Task: estimate the detailed balance with unit sticking on optB88-vdW//rev-vdW-DF2 result for IrO3 adsorbed on Ir(100) (remark: the same calculation in rev-vdW-DF2 missed its lab check on binding energies; some starts fell apart, so it may be short-lived).
Answer: log10(k<sub>d</sub>/s⁻¹) for desorption at 200 °C -22.1, log10(k<sub>d</sub>/s⁻¹) for desorption at 300 °C -15.1 and log10(k<sub>d</sub>/s⁻¹) for desorption at 400 °C -10.1